With RPBE//rev-vdW-DF2, we obtain for the reaction BF3* → BF2* + F* on Rh(211) (remark: the reactant is unbound in this method, so this means little) an activation energy (Ea) relative to the adsorbed reactant state of 0.94 eV.
Calculations on Ba-doped monoclinic HfO₂ (P21/c) with Ba on 3.12% of cation sites and charge-compensating vacancies on 1.56% of O sites (in-plane lattice fixed to the polar phase's (001) plane at -2% biaxial strain, most stable orientation of this phase, one Hf₃₁BaO₆₃ special quasirandom structure) with HSE06 on r2SCAN+rVV10 geometries (remark: not checked against measurements) yield a theoretical band gap Eg (counting any defect levels) of 5.7 eV.
With ωB97M-V//ωB97X-D3(BJ), we obtain for gaseous WCp (name: (cyclopentadienyl)tungsten) (remark: a ground state's spin is unsure; a structure keeps a stray imaginary mode) a 2S+1 (ground state) of 4.
With PBE0-D3(BJ)//ωB97X-D3(BJ), we obtain for the gas-phase dissociative ionization e⁻ + GaCpMe → GaMe + Cp⁺ + 2 e⁻ (remark: not checked against measurements) a thermochemical threshold at 0 K of 9.55 eV.
Calculations on the gas-phase dissociative ionization e⁻ + GaH(OMe)2 → GaH(OMe)⁺ + OCH3 + 2 e⁻ with r2SCAN-D4//ωB97X-D3(BJ) (remark: not checked against measurements) yield a thermochemical threshold at 0 K of 10.82 eV.
Calculations on the cell's unreacted Ge-H bonds (9, held in place) around the step PH3(g) → PH2* + H* (at two bonded surface atoms (bare Ge and bare Ge)) on otherwise hydrogen-terminated Ge(110) surface (in-plane cell area of 1.4 nm²) with PBEsol Born charges (remark: not checked against measurements; the product may have lower forms; rough, from few k-points) yield a total IR intensity of their stretching modes after the reaction step (electric field normal to the surface) of 120 km/mol.
Calculations on the reaction N-H* + RuO4 → N-RuO3(OH)* on β-Si3N4(0001) with 6.0 Si-H and 6.0 NH per nm² (1.50 nm² cell, gas at 10 Pa) with transition-state theory on optB88-vdW//r2SCAN+rVV10 (remark: r2SCAN+rVV10 missed its lab check on sticking probabilities; an electron probably moves on adsorption; with estimated vibrations) yield a log10 of the forward rate constant from the adsorbed state (s⁻¹) at 250 °C of -3.5.
Calculations on single K atom on suspended single-layer 1H-WS₂ with one V_S in the top face (where the adatom comes to rest from above, 2D periodic sheet model with 80 atoms) with r2SCAN+rVV10 yield a highest occupied molecular orbital (HOMO) energy with respect to the vacuum on the atom's side of the sheet of -4.22 eV and a lowest unoccupied eigenvalue aligned to the electrostatic vacuum potential on the atom's side of -3.63 eV.
With ωB97M-V//ωB97X-D3(BJ), we obtain for the gas-phase dissociative electron attachment e⁻ + Ta(NtBu)H2 → TaH2 + NtBu⁻ (remark: not checked against measurements; a ground state's spin is unsure) a thermochemical threshold at 0 K of 6.02 eV.
Calculations on the gas-phase reaction Bi(NEtMe)3 + NH3 → Bi(NH2)(NEtMe)2 + HNEtMe with ωB97M-V//PBE0-D3(BJ) (remark: not checked against measurements; the barrier from the reactants' complex may be much higher) yield a ΔH‡ (298 K), one step, relative to separated reactants of 59.7 kJ mol⁻¹, a single-step Gibbs energy of the transition state relative to separated reactants at 298 K and 1 bar of 106 kJ mol⁻¹, a single-step Gibbs energy of the transition state relative to separated reactants at 500 K and 1 bar of 138 kJ mol⁻¹ and a single-step Gibbs energy of the transition state relative to separated reactants at 700 K and 1 bar of 168 kJ mol⁻¹.
With transition-state theory on r2SCAN+rVV10, we obtain for the reaction In(CH3)3(g) + NH2* → NH(In(CH3)2)* + CH4(g) (exchange with a surface group; the two bonds swap partners) at a surface Ga atom on H-passivated GaN(0001), except at the reaction site (H on 3 of every 4 surface atoms, including a neighbouring Ga, 1.05 nm² slab cell) (remark: not checked against measurements; a higher saddle may lie on the way; the saddle covers only a later part of the step; the surface rearranged as it relaxed) a log rate (base 10, s⁻¹ per free site) with the gas at 1 Torr as the initial state, at 900 °C of 4.2, a log rate (base 10, s⁻¹ per free site) with the gas at 1 Torr as the initial state, at 1100 °C of 3.6, a log10 of the rate constant in s⁻¹ from an intermediate at 700 °C of 4.6, a log10 of the rate constant in s⁻¹ from an intermediate at 900 °C of 6.0 and a log10 of the rate constant in s⁻¹ from an intermediate at 1100 °C of 7.1.
With rev-vdW-DF2, we obtain for F adatom overlayer on Al/Rh-terminated RhAl(110) (in-plane cell area 1.01 nm²) (remark: not checked against measurements; the surface itself rearranges; may be far too high, as forms that rebuild the surface were set aside) an adsorbate formation energy averaged over the layer, 11.9 nm⁻², with the chemical potential set by F₂(g) of -3.54 eV.
With PBEsol on HSE06 geometries, we obtain for the Hᵢ defect in baddeleyite (zirconium oxide) (charge 0, spin 1/2, about C1 symmetry, nucleus: H with 1 O at 0.98 Å and 1 Zr at 2.36 Å, part of the defect, 2.36 Å from the atom with the most spin) (remark: this charge is never the stable one) a ¹H isotropic hyperfine coupling constant of 5.68 MHz, an electron–nuclear dipolar coupling A_dip of ¹H (A∥ = A_iso + 2A_dip) of 1.84 MHz and a ∫(ρ↑ − ρ↓) dV over the atom's Voronoi cell of 0.011 electrons.
With LAK on r2SCAN geometries, we obtain for a Ga atom (bonded to 4 O; 3.76 Å from the defect) at an O vacancy (charge 0; the missing O was bonded to 1 In and 2 Ga; nearest metals Ga at 1.7 Å, In at 1.9 Å, Ga at 2.4 Å, In at 3.3 Å and Ga at 3.4 Å) in amorphous InGaZnO₄ cooled from the melt at 3 K/ps (remark: such values missed their lab check; a learned potential made the glass) a NQCC C_Q for Ga-71 of -19.4 MHz.
Calculations on the removal of one surface atom as SnCl4(g) on hydroxylated rutile SnO2(110), with 4.7 terminal OH and 4.7 bridging OH per nm², after replacing 4.7 OH per nm² by Cl (1.29 nm² cell) with rev-vdW-DF2//r2SCAN+rVV10 (remark: not checked against measurements; an upper bound; sensitive to the slab's thickness) yield a ΔE_rem (minimum over sites found, any ligands supplied by the surface) of 5.86 eV.
With B3LYP-D4/C-PCM, we obtain for the transition state in the aqueous cleavage of the Si-O bond of Si(OSiH3)(CH3)2-OSiH3 (a cluster model of a low-k organosilicate) by H3PO4 (3 further explicit waters, etchant at 1 mol/L, direct path with no adduct; at this point: Si-O forms, Si-O breaks and 4 H transfers) a length of the Si–O bond to the leaving group of 1.842 Å, a magnitude of the imaginary frequency ν‡ of 250 cm-1, an internuclear distance of the nascent Si–O bond of 2.029 Å and an entering group–reaction centre–leaving group angle of 172 °.
Calculations on thermal ALD of RhSi on Si-terminated MnP-type RhSi(011) (axes b < a < c) from Rh(Me-amd)(CO)2, then Si2H6 (doses: 10 Pa for 2 s then 100 Pa for 10 s, with 5 s purges, Me-amd: N,N'-dimethylacetamidinate) with a mean-field microkinetic model on RPBE//rev-vdW-DF2 (worse than guessing on published processes) (remark: this model missed its lab check; growth from the precursor alone may be false; the precursor already loosens a ligand as it lands; the model has no sink for the precursor's carbon, so any that stays limits growth; no growth of RhSi, with solid C favoured; that may be false, as this functional puts deposition too far uphill; not yet steady) yield a net growth per cycle of rhodium at a deposition temperature of 100 °C of 0.011 atoms/nm² and a net growth per cycle of silicon at a deposition temperature of 100 °C of 0.00 atoms/nm².
With a collision-limit estimate on ωB97M-V//PBE0-D3(BJ) with Lindemann falloff, we obtain for the gas-phase reaction CH2CCH2 → CH2CCH + H (remark: not checked against measurements) a log10(k_max / s⁻¹) at 300 °C in 100 Pa N₂, with k_max an upper bound on the rate constant of -18.3.
Calculations on an In atom (neighbours O at 2.05, 2.13, 2.17 and 2.20 Å; H at 1.82 Å; nearest metal In at 3.24 Å; 1.82 Å from the defect) at interstitial H (charge -1; as H on metal; nearest metals In at 1.8 Å, In at 2.0 Å, In at 2.5 Å, In at 3.3 Å and In at 3.7 Å) in glassy In₂O₃ with r2SCAN (remark: not checked against measurements; a learned potential made the glass; usually not the lowest form at this charge; without the cell's charged background, about 0.2 eV higher per unit of positive charge; with the core hole its sign may differ) yield an initial-state In 1s binding energy relative to the average for indium in the defect-free film of 0.05 eV and an initial-state chemical shift of the In 1s XPS binding energy from the same atom's defect-free value of -0.05 eV.
Calculations on Co at the Mo(110)/β-Si₃N₄(0001) coincidence interface (substituting on the most compressed Mo site, one solute atom per 1.05 nm², matched at 15:2 surface cells, rotated by 19.5°, Si₃N₄ strained by 3.6% and 1.5%) with r2SCAN (remark: not checked against measurements; an idealized interface, with no sites tried inside the Si3N4) yield a segregation energy ΔE_seg from a bulk Mo substitutional site (negative if bound) of 0.33 eV.
Calculations on one Ti atom on a free-standing trigonal-prismatic (1H) MoS₂ monolayer missing two adjacent S atoms from its upper face with r2SCAN+rVV10 (remark: not checked against measurements) yield a through-plane migration barrier across the sheet from the deepest site of 3.32 eV.
Calculations on an O atom (bonded to 3 In and 1 Ga; to 2 In and 1 Ga without the defect; 3.86 Å from the defect) at interstitial H (charge -1; as a hydroxyl; nearest metals Ga at 2.5 Å, In at 2.6 Å, In at 2.9 Å, Ga at 3.0 Å and In at 3.1 Å) in amorphous In-Ga-O with In:Ga = 3:1 with LAK on r2SCAN geometries (remark: such values missed their lab check; a learned potential made the glass; metals trap two of the electrons, and in HSE06 such forms are almost never as stable as charge +1; the sign means little, as η is near 1) yield a ¹⁷O quadrupole coupling constant (C_Q) of -3.22 MHz.
With transition-state theory on r2SCAN+rVV10 (no better than guessing on published processes), we obtain for the initial uptake of bis(ethylcyclopentadienyl)ruthenium after the inhibitor acetylacetone (enol) (100 Pa; a full layer wherever it stays) on bare Ru(0001) versus methylated amorphous SiO2 (a model of SiOCH), with 2.8 Si-CH3 and 1.4 OH per nm² (precursor at 10 Pa) (remark: this method missed its lab check on sticking probabilities; first steps on ideal surfaces, not a film's selectivity; one patch of a glass that a learned potential made; the limits are for a further step that takes 1 s or no time; the slab may have a lower form; this approach missed its lab check on selectivity; uptake on Ru(0001) is rough; uptake on SiOCH may be too high) a lower bound on log10(r_uptake on Ru(0001) / r_uptake on SiOCH) at 150 °C of 15.7 and an upper estimate of log10 of the uptake rate on Ru(0001) relative to SiOCH at 150 °C of 19.6.
Calculations on the reaction Zr* + 4 F* + 4 SiCl4(g) → ZrCl4(g) + 4 SiFCl3(g) at the added Zr atom (originally bonded to 6 F) on β-phase ZrF₄(100) with a single added ZrF₄ unit (surface area of 1.54 nm² per cell) with RPBE//r2SCAN+rVV10 (remark: r2SCAN+rVV10 missed its lab check on which materials etch) yield an overall energy of reaction per atom etched of -1.09 eV.